Computed values

At the B2GP-PLYP-D3(BJ)//ωB97X-D3(BJ) level, the gas-phase dissociative electron attachment e⁻ + SnMe2(CF3) → SnMe(CF3)⁻ + CH3 (remark: not checked against measurements) shows a thermochemical reaction threshold ΔE(0 K) of 0.06 eV.
According to r2SCAN meta-GGA, tetragonal (P42/nmc) Hf0.5Zr0.5O2 with Yb on 6.25% of the cation sites and compensating vacancies on 1.56% of the O sites (stress-free, one quasi-random Hf15Zr15Yb2O63 cell) (remark: not checked against measurements) has a shortest axis of the pseudocubic unit cell of 5.088 Å, an intermediate edge length of the pseudocubic cell of 5.094 Å and a largest pseudocubic lattice parameter of 5.189 Å.
At the r2SCAN meta-GGA level, P on Si's site next to interstitial O in alpha-quartz SiO2 in P3221 (charge +1, atom: P with 4 O at 1.52 to 1.58 Å, part of the defect) shows a ground-state q_Bader(P) of 3.78 e.
According to r2SCAN+rVV10, a substrate-free film with 6 layers of cations cut parallel to (001) from a theta-phase Al₂O₃ crystal (C2/m) (indexed on a 11.8 × 2.9 × 5.6 Å cell, 2×1 cell, with 1 H2O taken up on each face per 34 Å² cell) (remark: this method missed its lab check) has a surface energy σ (mean of both faces, relative to the crystal and free H2O at 0 K) of 0.97 J/m² and a binding energy per adsorbed H₂O relative to the pristine film (negative for favorable binding) of -3.758 eV.
At the RPBE//r2SCAN+rVV10 level, the removal of one surface atom as GeBr2(g) on HBr/Ge(100) at a coverage of 6.3 HBr per nm², starting from the clean p(2×2) buckled-dimer surface (1.28 nm² cell) (remark: not checked against measurements; a rebuilt layer, which a real surface needn't reach; an upper bound) shows an E_rem, lowest value among the sites found, any ligands sourced from the surface of 0.57 eV.
At the r2SCAN ΔSCF level, an In atom (neighbours O at 2.08, 2.15, 2.17, 2.22, 2.31 and 2.32 Å; nearest metal Zn at 3.23 Å; 2.85 Å from the defect) at interstitial H (charge +1; as a hydroxyl; nearest metals Zn at 2.6 Å, In at 2.7 Å, In at 2.8 Å, Ga at 3.2 Å and Ga at 3.2 Å) in InGaZnO₄ (amorphous, low density, 5.53 g/cm³) (remark: not checked against measurements; a learned potential made the glass; includes a lasting rearrangement of the glass; without the cell's charged background, about 0.2 eV higher per unit of positive charge) shows an In 3d core-level shift (CLS) from the mean In binding energy in the pristine film of 0.05 eV.
According to HSE06 hybrid DFT, phosphorus on the oxygen site in alpha-quartz GeO₂ in P3₁21 (remark: the host's gap may be too narrow; not checked against measurements) has a (+3/+1) defect level above the top of the valence band of 2.54 eV, a (+3/+1) defect level below the bottom of the conduction band of 3.31 eV, a (+1/0) defect level above the top of the valence band of 3.33 eV, a (+1/0) defect level below the bottom of the conduction band of 2.52 eV, a (0/-1) defect level above the top of the valence band of 4.36 eV and a (0/-1) defect level below the bottom of the conduction band of 1.49 eV.
According to transition-state theory on r2SCAN+rVV10, (2,4-dimethylpentadienyl)(ethylcyclopentadienyl)ruthenium adsorbed on a full inhibitor layer of acetic acid (bound by AcOH + NH2* → C2H3O2* + NH3; 4.3 per nm²), less one molecule per cell, on amorphous Si₃N₄ surface with 4.3 NH₂ nm⁻² and 4.3 NH nm⁻² (1.16 nm² cell) (remark: not checked against measurements; one patch of a glass that a learned potential made; the slab has a lower form; with estimated vibrations) has an activation energy of non-dissociative desorption at 250 °C (Arrhenius) of 0.90 eV, a log10 A (s⁻¹), molecular desorption, 250 °C of 18.9, a base-10 logarithm of the rate constant for desorption of the intact molecule in s⁻¹ at 150 °C of 8.2, a base-10 logarithm of the rate constant for desorption of the intact molecule in s⁻¹ at 250 °C of 10.3 and a base-10 logarithm of the rate constant for desorption of the intact molecule in s⁻¹ at 350 °C of 11.6.
According to ωB97M-V/SMD//B3LYP-D4 with 12 explicit outer waters, the aqueous equilibrium [Sn(H2O)5]²⁺ + F⁻ ⇌ [SnF(H2O)3]⁺ + 2 H2O (remark: this method missed its lab check; the method's mean absolute error on like measurements is 1.8 log units) has a lg K for complex formation at 25 °C of 4.6 and a standard reaction free energy ΔG° at 25 °C of -26.2 kJ/mol.
According to HSE06 (relaxed in HSE06), N on O's site in amorphous In-Ga-Zn oxide (In:Ga:Zn = 4:2:3) (at an O site originally bonded to Ga at 1.80 Å, Zn at 1.89 Å, In at 2.14 Å) (remark: a learned potential made the glass; not checked against measurements, and a related check on crystals missed; one site in one model) has an effective correlation energy U_eff of -0.27 eV.
At the r2SCAN meta-GGA level, interstitial As in CuAu-I ordered InGaAs2 in P-4m2 (In and Ga in alternate (001) planes (the real alloy is mostly random), charge +1) (remark: such values missed their lab check, which had only other elements; one k-point can split like atoms by about 0.3 eV) shows an initial-state Ga 2p core-level binding energy shift relative to the pristine crystal for an atom 1.1 Å from the defect center of 0.14 eV, an initial-state In 3d core-level binding energy shift relative to the pristine crystal for an atom 3.7 Å from the defect center of 0.35 eV, an initial-state In 3d BE shift vs. the perfect crystal (avg. of 2 atoms, 4.1 Å from defect center) of 0.41 eV, an initial-state Ga 2p core-level binding energy shift relative to the pristine crystal for an atom 4.2 Å from the defect center of 0.08 eV, an indium 3d initial-state core-level shift (CLS) in binding energy with respect to the pristine crystal, for the one atom with the lower value among 2 inequivalent types 4.3 Å from the center of the defect of 0.14 eV and an initial-state chemical shift of the indium 3d binding energy, referenced to the perfect lattice, for the atom with the higher value of 2 distinct kinds lying 4.3 Å from the centre of the defect of 0.20 eV.
At the r2SCAN ΔSCF on r2SCAN+rVV10 geometries level, a Hf atom (in C6H17HfN2O; bonded to 2 N and O, and to 2 O of the surface) of the adsorbed product of the step O-Hf(NEtMe)3* + H2O → O-Hf(NEtMe)2(OH)* + HNEtMe (earlier: Hf(NEtMe)4 binds at O-H and loses NEtMe as HNEtMe) on hydroxylated monoclinic HfO₂(1̄11) surface (2.3 terminal OH/nm², 2.3 bridging OH/nm²) (coverage 0.76 per nm²) (remark: not checked against measurements; the product may have lower forms; less sure for a transition metal in a compound) shows a Hf 4f7/2 BE shift (ref. Hf bound to 4 N in gaseous TEMAH) of 0.67 eV, an initial-state part of the Hf 4f7/2 shift (relative to Hf bonded to 4 N in gaseous Hf(NEtMe)4) of 1.36 eV and a final-state (screening) part of the Hf 4f7/2 shift (relative to Hf bonded to 4 N in gaseous Hf(NEtMe)4) of -0.69 eV.